{"formula": "hydroxylated α-Al2O3(0001) with 15.3 bridge-bonded OH per nm², in which 0.7 OH per nm² have been substituted by F", "case": "1.37 nm² cell", "xc": "rev-vdW-DF2//r2SCAN+rVV10", "shift of the vacuum level from the unmodified surface, relative to the potential deep in the slab [eV]": 0.14}
{"formula": "bare Mo(110)", "case": "surface Mo atom (bonded to 10 Mo, and to Cl and Si of the adsorbate; 0.1 Å above the adsorbate-free surface's top heavy atom) beside the adsorbed product of the step SiCl4 → SiCl3* + Cl*, coverage 0.89 per nm²", "xc": "r2SCAN on r2SCAN+rVV10 geometries", "remark": "the product may have lower forms", "Bader atomic charge q(Mo) in the electronic ground state [e]": 0.18, "QTAIM charge of Mo in the presence of the core hole, including the hole's charge [e]": -0.26}
{"formula": "TiO2Cl(OH)²⁻ ion in water solution", "case": "tetrahedral, singlet", "xc": "ωB97M-V/SMD//B3LYP-D4 with 12 explicit outer waters", "total IAO charge on the outer water molecules [e]": -0.56}
{"formula": "NiSi(010) (bare, space group Pnma, shortest axis b)", "case": "reaction Ru(tmm)(CO)3 → Ru(tmm)(CO)2* + CO* (Ru(tmm)(CO)3 = tricarbonyl(trimethylenemethane)ruthenium) at a full inhibitor layer of aniline (bound by aniline → C6H6N* + H*; 2.7 per nm²), less one molecule per cell,, 1.13 nm² cell", "xc": "r2SCAN+rVV10", "remark": "other bonds change too; the slab has a lower form", "Bader partial charge on the reacting Ru atom in the transition-state structure [e]": 0.44, "Bader partial charge on the reacting C atom in the transition-state structure [e]": 0.19}